r2SCAN+U predicts that Ca8La8Mn7Fe8ScO48 (space group P1, No. 1) has a magnetic moment of 0.8 Bohr magnetons per atom.

PBEsol gives Fe3GaSi2 (space group P-3m1, No. 164) a magnetic moment of 0.0 Bohr magnetons per atom.

r²SCAN gives VSi (space group Cmcm, No. 63) a magnetic moment of 0.0 Bohr magnetons per atom.

r²SCAN gives Cu2NiO4 (space group C2/c, No. 15) a magnetic moment of 0.0 Bohr magnetons per atom.